melt-quenched amorphous InGaZnO$_{4}$ (quench rate 3 K/ps), O atom (of a hydroxyl; neighbours Ga at 1.89 Å (which has 4 O), Zn at 2.03 Å (4 O), Zn at 2.13 Å (5 O); H at 1.018 Å; 1.02 Å from the defect) at interstitial H (charge +1; as a hydroxyl; nearest metals Ga at 2.2 Å, Zn at 2.4 Å, Zn at 2.4 Å, Zn at 2.5 Å and In at 2.7 Å) / r²SCAN (remark: not checked against measurements; a learned potential made the glass; without the cell's charged background, about 0.2 eV higher per unit of positive charge; with the core hole its sign may differ) / initial-state O 1s binding-energy shift (relative to its element's mean in the defect-free film): 0.38 eV / initial-state O 1s binding-energy shift (relative to the same atom without the defect): 0.99 eV